Simulation summary

K2Sn2S3 (I213, #199) | r2SCAN+rVV10 | magnetization M 0.00 μB/atom
AuOCl (gold oxychloride) (R-3, #148) | r2SCAN meta-GGA | enthalpy of formation -0.29 eV atom⁻¹
MgAuAl(112) (P4/nmm, #129) | r2SCAN meta-GGA | vacuum work function 4.00 eV
Hg2GaCl5 (P2/c, #13) | r2SCAN+rVV10 | bulk modulus K 13 GPa
Y3Ni2BeB6 (Cmmm) | r2SCAN meta-GGA | V/N 11.4 Å^3/atom
BiRuIrTeSe2 (Pc) | HSE06 hybrid DFT | calculated energy gap 0.79 eV
ZnSb2 (P21/c) | r2SCAN+rVV10 | enthalpy of formation -0.06 eV atom⁻¹
AcVO4 (P21/c, #14), temperature: 600 | r2SCAN+U | phonon thermal conductivity κph in the direction where it is highest, from the Boltzmann equation with r2SCAN+U at 600 K 1.68 W m⁻¹ K⁻¹ | directionally averaged isotopically pure lattice thermal conductivity κ_lat at 600 K from the Boltzmann transport equation with r²SCAN+U 1.45 W m⁻¹ K⁻¹ | four-phonon scattering fraction for heat-carrying modes at 600 K from the Boltzmann transport equation with r2SCAN+U 13.7 % | Λ50 (r2SCAN+U phonon BTE, 600 K) 8.5 nm | κph,a (600 K, r2SCAN+U BTE) 1.32 W m⁻¹ K⁻¹ | lattice contribution to the thermal conductivity along b at 600 K (Peierls–Boltzmann equation, r2SCAN with a Hubbard U correction) 1.36 W m⁻¹ K⁻¹
NaLi7Mg4Cd4Bi8 (Cm, #8) | HSE06 hybrid DFT (remark: without spin-orbit coupling) | calculated energy gap 0.19 eV
Tm10Zr4O23 (Amm2, #38) | r2SCAN0 | ρ 7.24 g/cm^3 | formation energy with respect to competing phases 60 meV per atom
Mg2ZnAs2 (I41/acd, #142) | r2SCAN meta-GGA | shear modulus 30 GPa | modulus of elasticity 76 GPa
HgRu2O6 (P-31m), temperature: 300 | Boltzmann equation in PET-MAD, on a structure that the potential relaxed and DFT didn't | average κL at room temperature (MLIP, BTE) 3.78 W m⁻¹ K⁻¹ | lattice thermal conductivity along the most conductive direction at room temperature from the Boltzmann transport equation with a machine-learned potential 4.62 W m⁻¹ K⁻¹ | smallest principal value of the MLIP-based BTE lattice thermal conductivity tensor at room temperature 2.11 W m⁻¹ K⁻¹ | MLIP-based Boltzmann-transport lattice thermal conductivity anisotropy (highest/lowest direction) at room temperature 2.19 | average lattice thermal conductivity without isotope scattering at room temperature from the Boltzmann transport equation with a machine-learned interatomic potential 3.81 W m⁻¹ K⁻¹ | mean frequency-normalised phonon linewidth at room temperature from MLIP-based Boltzmann transport 2.49 %
Mo2AsTe4 (P-3m1, #164) | r2SCAN+rVV10 | enthalpy of formation -0.26 eV atom⁻¹
Ca6HfO8(311) (Fm-3m, #225) | r2SCAN meta-GGA | γ_surf 1.45 J/m2
MnCN2 (R-3m), temperature: 300 | r2SCAN meta-GGA | τ_4ph⁻¹/τ_tot⁻¹ for heat-carrying modes (r2SCAN-BTE, T = 300 K) 20.0 % | Λ50 at room temperature (phonon BTE, r2SCAN) 14.9 nm
AlTe (aluminum monotelluride) (P63/mmc, #194), temperature: 300 | r2SCAN+rVV10 | κph ∥ c (300 K, BTE, r2SCAN) 1.78 W m⁻¹ K⁻¹
MoB2O6(11-1) (C2, #5) | r2SCAN meta-GGA (remark: perhaps lowered by a distortion) | γ_surf 0.57 J/m2
KSbTe2 (Fd-3m, #227) | r2SCAN meta-GGA | V/N 35.6 Å^3/atom
LiN2 (R-3m, #166) | r2SCAN meta-GGA | electron-phonon resistivity at 300 K 29.4 uOhm cm
LiBe5NOF12(001) (C2, #5) | r2SCAN+D3 | γ_surf 0.23 J/m2
Al2WO6 (P42/mnm, #136) | HSE06 hybrid DFT | calculated energy gap 3.05 eV
NaSc4B4O2N (P-3m1, #164) | r2SCAN meta-GGA | shear modulus 132 GPa | modulus of elasticity 311 GPa
Pt7I8Br6 (Cmce) | r2SCAN+rVV10, harmonic | minimum optical phonon frequency at q = 0 (r2SCAN, imaginary given as negative) 15 1/cm | maximum Γ-point phonon frequency ω_max (r²SCAN, no non-analytic term correction) 201 1/cm | min. cell-doubling phonon freq. (r2SCAN, imaginary as negative) 10 1/cm | most negative vibrational frequency with the r2SCAN meta-GGA (0 if all frequencies are real) 0 1/cm | maximum phonon energy ħω_max (r²SCAN) 202 1/cm | mean vibrational frequency from the r²SCAN functional 118 1/cm
CuPdO2 (Pmmm) | r2SCAN meta-GGA | V/N 11.7 Å^3/atom